Calculations on anion-doped polar o-ZrO₂ with 3.12% of the anion sites occupied by N and 1.56% of the O sites vacant as charge compensation ((111) film, -2% biaxial strain, Zr₃₂O₆₁N₂ supercell, uniform polarization reversal via the tetragonal phase) with PBEsol (remark: not checked against measurements) yield a switching barrier of 28.4 meV per formula unit, an energy of the reversed state relative to the start, with the dopants left in place of 16.3 meV per formula unit and a spontaneous polarization (half the charge switched along c) of 52.3 μC/cm².